{"formula": "gamma0-Li2ZnSiO4(010) surface", "case": "terminated by LiZnO2 over SiO, from the bulk band edges", "xc": "HSE06", "IP [eV]": 7.61}
{"formula": "CNAS (Ca3Al3NbSi2O14)", "case": "Si vacancy defect, under the most favorable growth conditions for the defect", "xc": "r2SCAN with HSE06 band edges", "remark": "further charges may be stable", "formation energy at the VBM for charge state 0 [eV]": 5.17, "formation energy at the VBM for charge state -1 [eV]": 7.83, "formation energy at the VBM for charge state -2 [eV]": 10.74, "formation energy at the VBM for charge state -3 [eV]": 14.71, "formation energy at the VBM for charge state -4 [eV]": 18.68}
{"formula": "triclinic C12H10Dy2O16", "sg": "P-1", "case": "hole self-trapping", "xc": "r2SCAN+rVV10", "self-trapping energy [eV]": 1.04, "level position above the VBM [eV]": 2.92, "distortion energy E_dist [eV]": 1.88}
{"formula": "InAlSb2", "sg": "I-42d", "case": "Sb vacancy", "xc": "r2SCAN+rVV10 with HSE06 band edges", "remark": "further charges may be stable", "luminescence band width at room temperature for capture of an electron by the defect with charge +1 [eV]": 0.27}
{"formula": "beta-Si3N4", "case": "Si-site Y", "xc": "r2SCAN with HSE06 band edges", "remark": "further charges may be stable", "unpaired-electron count n_unp at a net charge of 0": 1, "unpaired-electron count n_unp at a net charge of -1": 0.00}
{"formula": "hexagonal YF3", "sg": "P63/m", "case": "Y-site La", "xc": "HSE06", "transition level ε(0/-1) measured from the VBM [eV]": 10.08, "transition level ε(0/-1) measured down from the CBM [eV]": 0.35}
{"formula": "orthorhombic SrPdPt(001) surface", "sg": "Imma", "case": "terminated by 2 Pd over Sr and, on the other side, terminated by Sr over 2 Pt", "xc": "r2SCAN", "average surface energy of the two slab faces [J m⁻²]": 1.22, "half the trace of the mean surface stress tensor (tensile positive) [N/m]": 1.8}
{"formula": "BaRh2(P2O7)2", "sg": "P-1", "case": "(01-1) surface, ending in O (out of RhO) over Rh (out of RhO) and O, from the bulk band edges", "xc": "HSE06", "CBM depth below vacuum [eV]": 3.60}
{"formula": "4H-SiC", "sg": "P63mc", "case": "As on Si's site, site 2a at 0 0 0, in the growth that favours it most", "xc": "r2SCAN with HSE06 band edges", "remark": "further charges may be stable", "formation energy (EF = Eg/2) [eV]": 1.70}
{"formula": "Sb2Se3", "sg": "C2/m", "case": "Br on Se's site, site 4i at 0.47 0 0.71", "xc": "HSE06", "transition level ε(+1/0) measured from the VBM [eV]": 0.83, "transition level ε(+1/0) measured down from the CBM [eV]": 0.00}
{"formula": "tetragonal La4Si2O7S3", "sg": "I41/amd", "case": "O-site F, Wyckoff 32i, at 0.12 0.11 0.04 in direct coordinates", "xc": "r2SCAN with HSE06 band edges", "transition level ε(+1/-1) measured from the VBM [eV]": 3.01, "transition level ε(+1/-1) measured down from the CBM [eV]": 0.73}
{"formula": "hexagonal Cu5Si(10-10) surface", "sg": "P-62m", "case": "terminated by 2 Cu over 2 Cu", "xc": "r2SCAN", "work function Φ [eV]": 4.51}
{"formula": "monoclinic Ga2O3", "case": "In–vacancy defect pair (In(Ga)–Vac(Ga))", "xc": "PBE0", "remark": "In_Ga–v_Ga can rearrange into a lower defect; v_Ga can rearrange into a lower defect", "binding energy of the complex (positive means attraction) for (In(Ga)-Vac(Ga))× formed from In(Ga)× + Vac(Ga)× [eV]": 0.00, "binding energy of the complex (positive means attraction) for (In(Ga)-Vac(Ga))′ formed from In(Ga)× + Vac(Ga)′ [eV]": 0.20}
{"formula": "cubic Ti7TaN8", "sg": "Fm-3m", "case": "isolated Pd impurity", "xc": "r2SCAN", "remark": "it replaces Ta; with a chemical potential of -1.56 eV for the replaced atom", "solution enthalpy referenced to the pure solute element [eV]": 2.81}
{"formula": "tetragonal SrCu2GeSi(001) surface", "sg": "I4mm", "case": "terminated by Sr over Si and, on the other side, terminated by Ge over 2 Cu", "xc": "r2SCAN", "average surface energy of the two slab faces [J m⁻²]": 1.22, "half the trace of the mean surface stress tensor (tensile positive) [N/m]": 0.0}
{"formula": "MnNi0.5Co0.5Si", "sg": "Pnma", "case": "random-alloy phase", "xc": "r2SCAN", "atomic volume [Å3/atom]": 11.9}
{"formula": "triclinic ordered Hf0.75Ti0.25O2", "sg": "P-1", "case": "Hf-site Nb, Wyckoff 2i, at 0.22 0.79 0.77 in direct coordinates", "xc": "r2SCAN with HSE06 band edges", "unpaired-electron count n_unp at a net charge of +1": 0.00, "unpaired-electron count n_unp at a net charge of 0": 1}
{"formula": "tetragonal NaS2(110) surface", "sg": "I-42d", "case": "terminated by S over 2 S, from the bulk band edges", "xc": "HSE06", "IP [eV]": 6.52}
{"formula": "trigonal Ge3N4", "sg": "P31c", "case": "Ge-site Nd, 6c lattice site at (0.08, 0.51, 0) in reduced coordinates", "xc": "r2SCAN with HSE06 band edges", "zero-phonon line (ZPL) for electron capture at q = 0 [eV]": 2.75, "Franck–Condon shift for electron capture at charge 0 [eV]": 0.72, "mean phonon energy ħω for electron capture at q = 0 [meV]": 57, "S (Huang–Rhys, lower bound) for e⁻ capture at q = 0": 12.7, "classical barrier for electron capture by multiphonon emission at a center of charge 0 [eV]": 1.42, "peak photon energy emitted if electron capture by the 0 charge state is radiative [eV]": 2.03}
{"formula": "LaGa0.875Cu0.125O3", "sg": "R-3c", "case": "random-alloy phase", "xc": "HSE06", "calculated bandgap [eV]": 2.68}
{"formula": "cubic Nb3Cr3C(100) surface", "sg": "Fd-3m", "case": "terminated by a half-occupied layer of Cr2C2 over 2 Cr", "xc": "r2SCAN", "Cr surface-atom displacement along the outward normal, referenced to the slab center [Å]": -0.39, "C surface-atom displacement along the outward normal, referenced to the slab center [Å]": -0.20}
{"formula": "monoclinic In2Sn3S7(102) surface", "sg": "P21/m", "case": "terminated by S over S and InSnS2, from the bulk band edges", "xc": "HSE06", "IP [eV]": 5.48}
{"formula": "tetragonal Ba2MgSi2O7", "case": "Mg-site Li", "xc": "r2SCAN with HSE06 band edges", "remark": "further charges may be stable", "unpaired-electron count n_unp at a net charge of 0": 1, "unpaired-electron count n_unp at a net charge of -1": 0.00}
{"formula": "cubic Ba2InTaO6", "sg": "Fm-3m", "case": "antisite Ta on the In sublattice", "xc": "HSE06", "transition level ε(+2/+1) measured from the VBM [eV]": 4.65, "transition level ε(+2/+1) measured down from the CBM [eV]": 1.23, "transition level ε(+1/0) measured from the VBM [eV]": 4.82, "transition level ε(+1/0) measured down from the CBM [eV]": 1.06, "transition level ε(0/-1) measured from the VBM [eV]": 4.91, "transition level ε(0/-1) measured down from the CBM [eV]": 0.97}